Computed values

[r²SCAN] ZrSi2 [Cmcm], B trapped at a vacancy of Zr, B next to 3 Si and 1 Zr, host Si displaced off the lattice sites: vibrational energy ħω of B in the fixed host (lowest of three modes) = 44 meV, vibrational energy ħω of B in the fixed host (middle of three modes) = 54 meV, vibrational energy ħω of B in the fixed host (highest of three modes) = 76 meV
[r²SCAN] Ta2N (ditantalum nitride) [No. 162], migration of the boron interstitial, B on a N site with the N atom pushed out at rest, highest saddle for 3D diffusion, B coordinated by 5 Ta, host N displaced from lattice sites: vibrational energy ħω of B in the fixed host (lower of two modes across the path) = 38 meV, vibrational energy ħω of B in the fixed host (higher of two modes across the path) = 124 meV